First-principles data

- near-interface O vacancy in a-Al2O3/β-Ga2O3(-201), 0.7 Å from interface 2 in a-Al2O3, coordinated by 2 Al and 2 Ga: HISS (remark: one site in one model; a metastable level in HSE06; the same calculation in HSE06 missed its lab check) transition level above valence band of β-Ga2O3 (+1/0) 4.46 eV